Simulation summary

compound; symmetry; case; theory; remark; energy of substitution [eV]
La2Sn2O7; Fd-3m; Hf substituting for Sn, 1 in 8; SevenNet-l3i5 (machine-learned potential); -; -5.64
hexagonal OZr3; P6_322, #182; Nb_Zr defect, on 1 of 18 sublattice sites; r2SCAN; -; 0.78
orthorhombic ordered In0.25Al0.75P0.25As0.75; Pmm2, #25; Pb_In defect, on 1 of 4 sublattice sites; r2SCAN; -; 1.67
chalcopyrite cadmium germanium arsenide; I-42d, #122; Sc_Cd defect, on 1 of 10 sublattice sites; SevenNet-0 (machine-learned potential); -; -1.64
tetragonal BaIrNiSi2; I-4m2, #119; Ru_Ir defect, on 1 of 5 sublattice sites; BEEF-vdW; doubtful: it includes the strain energy of another functional's geometry; 0.29
monoclinic Hf3NiSi3; C2/m, #12; Fe_Ni defect, on 1 of 6 sublattice sites; HSE06; doubtful: it includes the strain energy of another functional's geometry; 1.90
rhombohedral AlGa3In2N6; R3, #146; C_N defect (site 4 of 4), on 1 of 12 sublattice sites; TM; doubtful: it includes the strain energy of another functional's geometry; 3.26
chalcopyrite magnesium silicon arsenide; -; Co_Si defect, on 1 of 10 sublattice sites; MACE-MPA-0 (machine-learned potential); -; 1.32